First-principles data

compound  space group  functional  result
Pt2CdSi  Pmmn  r2SCAN meta-GGA  resistivity times mean free path along worst axis 19.9 ×10⁻¹⁶ Ω m²
FeNiRh4  Pmmm, No. 47  r2SCAN meta-GGA  resistivity times mean free path along worst axis 16.3 ×10⁻¹⁶ Ω m²; spin polarisation of current -2 %
GdPd2Al3  P6/mmm, No. 191  r2SCAN meta-GGA  resistivity times mean free path along worst axis 15.3 ×10⁻¹⁶ Ω m²
LaYNiRh  Amm2  r2SCAN meta-GGA  resistivity times mean free path along worst axis 18.6 ×10⁻¹⁶ Ω m²
BaPt3As  Cmcm, No. 63  r2SCAN meta-GGA  resistivity times mean free path along worst axis 39.2 ×10⁻¹⁶ Ω m²
Rh2VSi  I4/mmm  r2SCAN meta-GGA  resistivity times mean free path along worst axis 22.0 ×10⁻¹⁶ Ω m²
ZrAu6Ga  C2/m, No. 12  r2SCAN meta-GGA  resistivity times mean free path along worst axis 41.8 ×10⁻¹⁶ Ω m²
Sr2InSn4  P21/m, No. 11  r2SCAN meta-GGA  resistivity times mean free path along worst axis 60.5 ×10⁻¹⁶ Ω m²
CmZr2F12  C2/m, No. 12  r2SCAN meta-GGA  resistivity times mean free path along worst axis 544 ×10⁻¹⁶ Ω m²; spin polarisation of current 100 %
Ti2Nb2Mo3  C2/m, No. 12  r2SCAN meta-GGA  resistivity times mean free path along worst axis 11.2 ×10⁻¹⁶ Ω m²
YNiGa2  Cmcm  r2SCAN meta-GGA  resistivity times mean free path along worst axis 25.7 ×10⁻¹⁶ Ω m²
Pd5GeAs  P4/mmm, No. 123  r2SCAN meta-GGA  resistivity times mean free path along worst axis 15.8 ×10⁻¹⁶ Ω m²
C40 VSi2  P6422  r2SCAN meta-GGA  resistivity times mean free path along worst axis 22.1 ×10⁻¹⁶ Ω m²; spin polarisation of current -15 %
La6Ga2N  C2/m, No. 12  r2SCAN meta-GGA  resistivity times mean free path along worst axis 37.8 ×10⁻¹⁶ Ω m²
La6Co2In  C2/m  r2SCAN meta-GGA  resistivity times mean free path along worst axis 30.3 ×10⁻¹⁶ Ω m²
LaHfTiIr2  I-4m2, No. 119  r2SCAN meta-GGA  resistivity times mean free path along worst axis 19.4 ×10⁻¹⁶ Ω m²